First-principles data

Formula; Space group; Case; Method; Remark; Result
one Ga solute atom at a top-plane substitutional site of the Mo(321) stepped surface; -; -; rev-vdW-DF2; this method missed its lab check on pure metals; "substitution energy (Ga taken from gaseous GaH3 minus 3/2 H2, Mo returned to solid Mo) -3.09 eV; segregation energy (from the like site 4.0 Å deep, negative if this site is favored) -1.57 eV"
Fe-substituted Pbca ZrO2 (antipolar orthorhombic), Fe/(all cations) = 12.5%, compensating O vacancy site fraction = 3.12%; -; cell and ions relaxed to zero stress, single Zr28Fe4O62 SQS cell; HSE06 on r²SCAN+rVV10 geometries; not checked against measurements; calculated band gap (counting any defect levels) 3.77 eV
the Cu adatom on fcc Cu(111); -; in a larger cell of 150 sites, ideal cut; RPBE; not checked against measurements; formation energy (against the bulk) 0.69 eV
Y-doped polar orthorhombic ZrO2 (Pca2₁) with Y on 6.25% of cation sites and charge-compensating vacancies on 1.56% of O sites; -; (001) film, -2% biaxial strain, Zr30Y2O63 SQS cell, homogeneous polarization switching via the tetragonal phase; r2SCAN meta-GGA; "the same calculation in r2SCAN+rVV10 missed its lab check; real films switch at far lower fields"; "intrinsic coercive field from the path's steepest slope (forward) 7.6 MV/cm; intrinsic coercive field from the path's steepest slope (backward) 5.6 MV/cm"
intermetallic Al3Ta; I4/mmm, #139; Al-rich by 0.2 at.%, D0_22 phase; RPBE + transition-state theory with r²SCAN vibrations; "the same calculation in r2SCAN missed its lab check on diffusion in compounds; a lower path may exist"; "Arrhenius activation energy at 300 °C of the net-transport (not tracer) diffusivity of Al (in the basal plane) 2.76 eV; log10 of the net-transport (not tracer) diffusivity of Al in cm²/s at 100 °C (in the basal plane) -37.6; log10 of the net-transport (not tracer) diffusivity of Al in cm²/s at 300 °C (in the basal plane) -24.5; log10 of the net-transport (not tracer) diffusivity of Al in cm²/s at 400 °C (in the basal plane) -20.9"
amorphous Ga-Zn oxide (Ga:Zn = 2:1); -; O atom (bonded to 3 Ga at 1.84 to 1.95 Å), defect-free, quenched sample 1; r²SCAN with semicore states; "such values missed their lab check; a learned potential made the glass"; quadrupole coupling C_Q of ¹⁷O 4.94 MHz
gaseous Ta(OMe)3; -; name: trimethoxotantalum; binary-encounter-Bethe (BEB) theory on Hartree-Fock orbitals with an ωB97M-V threshold; "not checked against measurements; Hartree-Fock's electronic state may differ from DFT's"; "total electron-impact ionization cross section at 50 eV 17.2 Å²; total electron-impact ionization cross section at 70 eV 18.3 Å²; total electron-impact ionization cross section at 100 eV 18.0 Å²; total electron-impact ionization cross section at 200 eV 14.6 Å²; total electron-impact ionization cross section at 500 eV 8.76 Å²; total electron-impact ionization cross section at 1000 eV 5.36 Å²"
CH2NH2(a) → CH2NH(a) + H(a) on NiSi(111)-Ni/Si; -; -; harmonic transition-state theory on rev-vdW-DF2; this method missed its lab check on barriers; "log10 of the forward rate constant in s⁻¹ (200 °C) 7.3; log10 of the forward rate constant in s⁻¹ (300 °C) 8.2; log10 of the forward rate constant in s⁻¹ (400 °C) 8.9; log10 of the backward rate constant in s⁻¹ (300 °C, per site at unit coverages) 2.3"
gaseous TiCp2Me2; -; name: bis(cyclopentadienyl)dimethyltitanium; r²SCAN-D4//ωB97X-D3(BJ); not checked against measurements; "vertical ionization energy 7.94 eV; adiabatic ionization energy 7.43 eV; vertical electron affinity 0.30 eV; adiabatic electron affinity 0.70 eV; anion vertical detachment energy 0.70 eV"
a-InGaZnO (In:Ga:Zn = 4:2:3); -; "In atom (neighbours O at 2.08, 2.13, 2.15, 2.24 and 2.26 Å; nearest metal Zn at 3.05 Å; 5.62 Å from the defect) at an O vacancy (charge +1; the missing O was bonded to 2 In and 2 Zn; nearest metals In at 2.0 Å, Zn at 2.2 Å, Zn at 2.6 Å, In at 3.2 Å and In at 3.5 Å)"; LAK on r²SCAN geometries; "a learned potential made the glass; it may ionize in a larger cell; this form is never the stable one in HSE06"; "net s spin on the atom (in its PAW sphere) 0.011 electrons; net p spin on the atom (in its PAW sphere) 0.006 electrons; net d spin on the atom (in its PAW sphere) 0.004 electrons"
alpha-quartz SiO2; P3221; N on O's site next to interstitial F, charge +1, spin 1/2, about C1 symmetry, nucleus: Si with 3 O at 1.58 Å and 1 N at 1.84 Å, 1.84 Å from the atom with the most spin; HSE06 hybrid DFT; -; "net spin on the atom (in its Voronoi cell) -0.006 electrons; net s spin on the atom (in its PAW sphere) -0.003 electrons; net p spin on the atom (in its PAW sphere) -0.007 electrons; net d spin on the atom (in its PAW sphere) -0.001 electrons"
an isolated pair of neutral Nb and Re atoms; -; lowest electronic state found, head-on collision, by centre-of-mass energy; scalar-relativistic MP2; not checked against measurements; "distance of closest approach (at 1000 eV) 0.710 Å; distance of closest approach (at 3000 eV) 0.523 Å"
gas-phase dissociative ionization e⁻ + Ta(NMe2)2 → Ta(NMe2)⁺ + NMe2 + 2 e⁻; -; -; PBE0-D3(BJ)//ωB97X-D3(BJ); "not checked against measurements; a ground state's spin is unsure"; thermochemical threshold energy at 0 K 10.18 eV
S substituting for Sc at the coincidence interface of Al3Sc(111) with N-terminated TiN(111); -; substituting on the most open Sc site, one solute atom per 0.87 nm², matched at 1:4 surface cells, rotated by 0°, TiN strained by -3.4% and -3.4%; r2SCAN meta-GGA; "not checked against measurements; an idealized interface, with no sites tried inside the TiN"; segregation energy from a substitutional site in bulk Al3Sc (negative if bound) -0.94 eV
ZnF2(110); -; reaction ZnCl2* → Zn vacancy + ZnCl2(g) at a top Zn atom (originally bonded to 5 F), surface unit cell of 1.65 nm²; RPBE//r²SCAN+rVV10; "not checked against measurements; a state may be metastable"; desorption energy of the etch product 0.66 eV
Er-doped polar orthorhombic Hf0.5Zr0.5O2 (Pca2₁) with Er on 6.25% of cation sites and charge-compensating vacancies on 1.56% of O sites; -; stress-free, single Hf15Zr15Er2O63 special quasirandom structure, collective polarization reversal through the Pbcm intermediate with oxygen crossing the cation planes; r²SCAN+rVV10; not checked against measurements; "switching barrier 147.4 meV per formula unit; energy of the reversed state relative to the start, with the dopants left in place 3.4 meV per formula unit; spontaneous polarization (half the charge switched along c) 66.5 μC/cm²"